Computed values

AlLuO3 (P3m1) was studied in PBE0@PBE, where its calculated band gap equals 5.7 eV. Within HSE06, InZnBiS4 (I-4) (at 0.5 GPa) is found to have a calculated band gap of 2.0 eV. HfZrO4 (P-4m2) (+1.6% biaxial strain in the (001) plane, other dimensions held) was studied in r²SCAN, where its calculated band gap equals 4.6 eV. Within PBEsol+U, TiSe2O6 (P2_1/c) is found to have a calculated band gap of 2.9 eV. PbZrO3 (P4mm) was studied in GW (G0W0@PBE), where its calculated band gap equals 2.9 eV. Hg2Cd4Se5Te (P3m1) was studied in HSE06, where its calculated band gap equals 0.2 eV. Within TPSS, Cd5SSe2Te2 (Imm2) is found to have a calculated band gap of 0.0 eV. Within PBEsol, cubic perovskite lanthanum aluminate (-0.75% biaxial strain in the (001) plane) is found to have a calculated band gap of 3.3 eV. In the lab, unstrained LaAlO3 (perovskite) shows a band gap of 5.6 eV (d-state bandgap). Within LDA, GeSiN2O (Cm) is found to have a calculated band gap of 4.3 eV. Sr2ZrSnO6 (I4/m) (+1.5% biaxial strain in the (001) plane) was studied in PBE0@PBE, where its calculated band gap equals 6.6 eV. MnP-type nickel germanide (+1% biaxial strain in the (001) plane) was studied in vdW-DF-C09, where its calculated band gap equals 0.0 eV. Sr2MgPb2O7 (P-42_1m) was studied in HSE03, where its calculated band gap equals 2.6 eV.